First-principles data

formula  space group  functional  remark  energy of mixing from ZnGaPO and ZnAlPO in the Pca21 structure [meV/atom]
triclinic Zn₄Al₃GaP₄O₄  P1  r2SCAN0  doubtful: it includes the strain energy of another functional's geometry  0.235
monoclinic Zn₂AlGaP₂O₂  Pc  r2SCAN0  doubtful: it includes the strain energy of another functional's geometry  0.367